monoclinic double perovskite GdO$_{6}$Sr$_{2}$Ta / HSE06 / calculated direct band gap 5.29 eV / calculated energy gap including spin-orbit interaction 5.22 eV
CaCoN [#123] / r2SCAN / B/G ratio 1.70 / longitudinal sound velocity 6.67 km s⁻¹ / speed of sound (transverse waves) 3.83 km s⁻¹ / average speed of sound 4.25 km s⁻¹ / T$_{D}$ 513 K / lower limit of lattice thermal conductivity 1.3 W/(m·K)
Cl$_{6}$S$_{8}$W [#2] / r2SCAN+rVV10 / modulus of rigidity (G) 7.7 GPa / Young's modulus 19.0 GPa / Poisson's ratio ν 0.23 / mass density 2.88 g/cm³ / B 11.6 GPa / Ranganathan–Ostoja-Starzewski anisotropy index 0.31
Ni$_{3}$PtZn$_{4}$ [#47] / r2SCAN / average QTAIM atomic volume of Ni 12.1 Å³ / average QTAIM atomic volume of Pt 18.3 Å³ / average QTAIM atomic volume of Zn 10.9 Å³
C$_{6}$FeN$_{6}$Pb$_{2}$ [#147] / r2SCAN shifted to the HSE06 gap with spin–orbit coupling / direct-transition absorption onset at α = 1 × 10⁴ cm⁻¹ 4.31 eV / calculated absorption onset energy minus bandgap 0.04 eV / direct-transition absorption onset at α = 10 × 10⁴ cm⁻¹ 4.38 eV / absorption coefficient at 589 nm from direct transitions 0.00 per μm / ideal solar cell efficiency for a 0.5 μm thick absorber with direct absorption only 0.0 %
Al$_{4}$Ca$_{3}$Cu$_{2}$ [#12] / r2SCAN / modulus of rigidity (G) 23.6 GPa / Young's modulus 61.6 GPa / Poisson's ratio ν 0.31 / mass density 3.00 g/cm³ / B 50.5 GPa / Ranganathan–Ostoja-Starzewski anisotropy index 2.1
AuOSc$_{3}$ [#127] / r2SCAN / atomic volume 17 Å³ per atom
Ag5Br4F2 [C2/m] / r2SCAN+rVV10 / V$_{zz}$ at the F nucleus -8.82 ×10²¹ V/m² / quadrupole asymmetry parameter for fluorine 0.52
GdCuZn2 [Cmcm] / r2SCAN / mean atoms-in-molecules (AIM) charge on Gd 1.42 e / mean atoms-in-molecules (AIM) charge on Cu -0.71 e / mean atoms-in-molecules (AIM) charge on Zn -0.36 e
Al$_{2}$La$_{2}$Pd$_{3}$ [#63] / r2SCAN / imaginary part of the dielectric constant due to interband transitions at 3 eV 14 / imaginary part of the dielectric constant due to interband transitions at 5 eV 7.1
TiOF [P41212] / r2SCAN+U / valence band effective density of states N$_{v}$ at 300 K 2.9e+21 per cm³ / valence-band separation E$_{v1}$ − E$_{v2}$ within the VBM spin channel 0.00 eV / absolute energy difference between the majority- and minority-spin VBMs 2.57 eV
CaGePd$_{2}$ [#63] / r2SCAN / atomic volume 19 Å³ per atom